formula & theory & remark & electron Schottky barrier [eV] & hole Schottky barrier [eV] \\
\hline
C40 NbGe$_2$(0001)/palmierite-type Sr$_3$V$_2$O$_8$(0001) interface & r2SCAN+rVV10 with HSE06 band edges & this method failed a lab check: a barrier's change between two metals on one substrate & 0.985 & 4.25 \\
HfSi/Cd$_2$SeTe(110) stack & r2SCAN with HSE06 band edges & this method failed a lab check: a barrier's change between two contacts on one III–V crystal; this method failed a lab check: a barrier's change between two nitrides or other such compounds on Si or Ge & -0.271 & 1.37 \\
hexagonal Dy(10$\bar{1}$0)/cubic ZnSe(100) interface & r2SCAN+rVV10 with HSE06 band edges & this method failed a lab check: a barrier's change between two metals on one substrate; 4f levels left out & 0.918 & 1.42 \\
cubic TiN(100)/cubic TiNiSn(110) interface, fit 2 & r2SCAN+rVV10 with HSE06 band edges & this method failed a lab check: a barrier's change between two metals on one substrate & 0.190 & 0.405 \\